Computed values

[HSE06-D3//r²SCAN+rVV10] AlCl3 adsorbed on bare Si(100), with buckled dimers (p(2×2)), coverage 0.85 per nm², intact (remark: the same calculation in r2SCAN+rVV10 missed its lab check): energy of adsorption from half an isolated Al2Cl6 molecule = -1.67 eV
[r²SCAN ΔSCF on r²SCAN+rVV10 geometries] amorphous Al2O3 bearing 7.2 fluorine atoms per square nanometer, N atom (bonded to N) of intact adsorbed N2O, coverage 0.90 per nm² (remark: not checked against measurements; one small patch, and a learned potential made the glass; the surface is metastable, as it has a lower form; less sure, as electrons probably drifted into a level that the hole pulls down): N 1s BE shift (reference: N attached to N in N2O vapor) = 0.89 eV, final-state part of ΔBE(N 1s) vs. N bonded to N in N2O(g) = -1.31 eV